DFT results

## Mn at the Σ3 (112)[1-10] symmetric tilt grain boundary in fcc Rh, substituting for Rh 0.5 Å from the boundary plane, one solute atom per 0.71 nm²
r²SCAN results
remark: this method missed its lab check
ΔE_seg (bulk Rh substitutional reference, negative = exothermic segregation): 0.03 eV